MgZnO2 (Pmc2₁) with 12.5% Ce substitution for Mg (2.6×10²¹ cm⁻³), ordered alloy, periodic dopants in charge state q = 0, undoped lattice parameters from r2SCAN, w/o SOC / LAK on r²SCAN geometries (remark: not checked against measurements) / mean energy of the third-lowest majority-spin Ce f level in the conduction band (above the valence band edge): 5.55 eV / bottom of the third-lowest majority-spin Ce f level in the conduction band (above the valence band edge): 4.82 eV / top of the third-lowest majority-spin Ce f level in the conduction band (above the valence band edge): 7.71 eV / filling of the third-lowest majority-spin Ce f level in the conduction band: 0.0 % / share on Ce of the third-lowest majority-spin Ce f level in the conduction band: 84 %